Computed values

Task: estimate the HISS result for a (110)-oriented BaKSb surface [F4̄3m] (11.5 Å thick film).
Answer: VBM depth below vacuum 3.41 eV

Task: estimate the WC result for a (100)-oriented F₃Li₂Rb surface [I4/mmm] (7.7 Å thick film).
Answer: VBM depth below vacuum 6.76 eV

Task: estimate the DFT (PBEsol) result for the (100) surface plane of In₂S₃ (indium sulfide) [P2₁/m] (12.4 Å thick film).
Answer: VBM depth below vacuum 6.76 eV

Task: estimate the DFT (r2SCAN) result for a (110)-oriented CaCoH₆Li surface [F4̄3m] (9.4 Å thick film).
Answer: VBM depth below vacuum 5.07 eV

Q: What does DFT (r2SCAN) give for a (001)-oriented Ba₂MgO₃ surface [C2/c] (18.7 Å thick film)?
A: The VBM depth below vacuum is 4.29 eV.

Q: What does DFT (PBEsol) give for a (112̄0)-oriented slab of CdInSbSe (slab thickness of about 9 Å, indexed in the ordered cell, Sb atoms nearest the surface replaced with Bi)?
A: The VBM depth below vacuum is 4.81 eV.

Task: estimate the DFT (PBEsol) result for a (112̄0)-oriented CsEuS₂ surface [R3̄m] (4.1 Å thick film).
Answer: VBM depth below vacuum 4.31 eV

Q: What does DFT (r2SCAN) give for the (010) surface of BaC2 [C2/c] (9.4 Å film)?
A: The VBM depth below vacuum is 4.16 eV.

Q: What does DFT-LDA give for a (112̄0)-oriented Cd₂HgSSe₂ surface [P3m1] (4.3 Å thick film)?
A: The VBM depth below vacuum is 5.73 eV.

Q: What does DFT (PBEsol) give for a (112̄0)-oriented BaFeIO₆ surface [P312] (7.9 Å thick film) (remark: not the ground state)?
A: The VBM depth below vacuum is 5.38 eV.

Task: estimate the DFT (PBEsol) result for a (010)-oriented slab of Ag₂F₄Pd (thickness: approx. 9 Å, indexing: ordered cell).
Answer: VBM depth below vacuum 5.93 eV

Q: What does DFT (PBEsol) give for a (112̄0)-oriented GeIO₆Rb surface [P312] (10.1 Å thick film)?
A: The VBM depth below vacuum is 6.51 eV.

Q: What does DFT (r2SCAN) give for a (010)-oriented CdHg₄SSe₄ surface [Imm2] (8.6 Å thick film)?
A: The VBM depth below vacuum is 5.65 eV.

Q: What does hybrid DFT (HSE06) give for a (100)-oriented BeMgO₄Zn₂ surface [I4̄2m] (4.4 Å thick film)?
A: The VBM depth below vacuum is 6.40 eV.

Q: What does HSE12 give for a (112̄0)-oriented KLiSbTl surface [R3m] (9.4 Å thick film)?
A: The VBM depth below vacuum is 3.70 eV.

Task: estimate the DFT (r2SCAN) result for a (110)-oriented Cs₂F₆FeRb surface [Fm3̄m] (9.7 Å thick film).
Answer: VBM depth below vacuum 5.82 eV

Task: estimate the SG4 result for a (001)-oriented P₅Sb surface [P2₁/m] (10.8 Å thick film).
Answer: VBM depth below vacuum 4.71 eV

Task: estimate the r²SCAN+D3(BJ) result for a 2D sheet of SSb₄Te₅ [Cm] (1 monolayer) (remark: doubtful).
Answer: VBM depth below vacuum 5.01 eV

Q: What does MVS give for a 2D sheet of MoReSe₆Ta?
A: The VBM depth below vacuum is 5.46 eV.

Q: What does DFT (r2SCAN) give for the (11-20) surface of Tl2MnSnCl6 [R-3] (14.8 Å film) (remark: not the ground state)?
A: The VBM depth below vacuum is 5.79 eV.

Q: What does rVV10 give for a 2D sheet of AlInS₃ [C2/m] (2-layer slab)?
A: The VBM depth below vacuum is 6.85 eV.

Q: What does optB88-vdW give for a (001)-oriented GeSi surface [C2/m] (d_slab = 6.7 Å, hydrogen termination) (remark: doubtful: the cell's symmetry or starting geometry may have kept it from a lower structure)?
A: The VBM depth below vacuum is 5.31 eV.

Q: What does HLE17 give for a (100)-oriented In₂S₄Te surface [I4/m] (14.5 Å thick film)?
A: The VBM depth below vacuum is 7.49 eV.

Q: What does hybrid DFT (HSE06) give for a (110)-oriented Ge₃Si surface [I4̄2d] (d_slab = 4.0 Å, hydrogen termination)?
A: The VBM depth below vacuum is 5.32 eV.

Task: estimate the HSE12 result for a (001)-oriented slab of CsLiPbSe₂ (thickness: approx. 10 Å, indexing: ordered cell).
Answer: VBM depth below vacuum 4.25 eV

Task: estimate the hybrid DFT (HSE06) result for a (010)-oriented CdRb₂S₄Zn₂ surface [C2/m] (7.7 Å thick film).
Answer: VBM depth below vacuum 5.44 eV

Q: What does SOGGA give for a (112̄0)-oriented As₂Ga₂In₃Sb₃ surface [R3m] (8.8 Å thick film)?
A: The VBM depth below vacuum is 4.64 eV.

Task: estimate the sX-LDA result for a (112̄0)-oriented AuPSr surface [P6₃/mmc] (6.5 Å thick film).
Answer: VBM depth below vacuum 4.20 eV

Task: estimate the HISS result for a (100)-oriented AgAlCd₂Se₄ surface [I4̄2m] (15.0 Å thick film).
Answer: VBM depth below vacuum 6.86 eV

Q: What does hybrid DFT (HSE06) give for the (010) surface of BeCdHgTe3 [Cm] (4.3 Å film)?
A: The VBM depth below vacuum is 5.75 eV.

Task: estimate the hybrid DFT (HSE06) result for the (112̄0) surface plane of KN₃ (potassium azide) [R3̄m] (6.2 Å thick film).
Answer: VBM depth below vacuum 5.41 eV

Task: estimate the vdW-DF-cx result for a sheet of NbS3-I [P-1] (2 layers).
Answer: VBM depth below vacuum 4.79 eV